{"compound": "CdZnGe2As4", "space_group": "I-4", "method": "DFT (r2SCAN)", "volumetric mass density [g/cc]": 5.41, "E_hull (compound itself excluded from the hull) [meV per atom]": 10, "cohesive energy of the solid [eV/atom]": 2.90}
{"compound": "MnCrTh2S6", "space_group": "P2_1/c, monoclinic", "method": "DFT (r2SCAN)", "volumetric mass density [g/cc]": 6.06, "E_hull (compound itself excluded from the hull) [meV per atom]": 16, "cohesive energy of the solid [eV/atom]": 5.41}
{"compound": "VBi", "space_group": "Cmcm, orthorhombic", "method": "r2SCAN+rVV10", "volumetric mass density [g/cc]": 9.46, "cohesive energy of the solid [eV/atom]": 3.72, "D(E_F) [per eV per atom]": 0.091}
{"compound": "Cu2AgP2", "space_group": "P1, triclinic", "method": "r2SCAN+rVV10", "volumetric mass density [g/cc]": 6.43, "E_hull (compound itself excluded from the hull) [meV per atom]": 69, "cohesive energy of the solid [eV/atom]": 3.75, "D(E_F) [per eV per atom]": 0.22}